Calculated properties

| formula | case | functional | remark | ¹⁷O quadrupolar coupling constant C_Q [MHz] |
|---|---|---|---|---|
| amorphous InGaZnO4 of low density (5.53 g/cm³) | O atom (bonded to 1 In and 2 Ga at 1.85 to 2.12 Å), defect-free, quenched sample 7 | HSE06 on r²SCAN geometries | such values missed their lab check; a learned potential made the glass | 5.81 |